DFT results

With r2SCAN, we obtain for Ba2AgAu3Zn4 [P-4m2] a CIE L* of 83, a CIELAB a* of 3, a b* (CIELAB color) of -1 and a chroma C* of 3.
Calculations on Ti2MoTe6 [C2/m] with r²SCAN+rVV10 yield a volume of 27.8 Å³ per atom.
With r2SCAN, we obtain for SrAgP [I41md] a formation energy relative to the convex hull of 61 meV per atom, a crystal binding energy relative to isolated atoms of 3.51 eV/atom and a D_calc of 5.29 g/cc.
Calculations on IrS4 [P21/c] with r²SCAN+rVV10 yield a B0 of 49 GPa.
With r²SCAN+rVV10, we obtain for C14H18Cl4MoN2 [C2/m] a computed band-gap energy of 0.62 eV.
With r²SCAN+SOC, we obtain for LiIrCdH6 [F-43m] a SOC-induced valence-band spin splitting of 27 meV, a spin-orbit-induced spin splitting in the conduction band of 0.00 meV and a spin-splitting coefficient α for conduction electrons of 0.07 eV Å.
With r2SCAN, we obtain for double perovskite Sr2InNbO6 [P21/c] a conduction-band effective mass of 1.80 m_0.
Calculations on Ca4BiSbO [I4mm] with HSE06 yield a computed direct band gap of 1.80 eV, a computed band gap including spin-orbit coupling of 1.07 eV and a computed smallest same-k valence-to-conduction gap with SOC of 1.37 eV.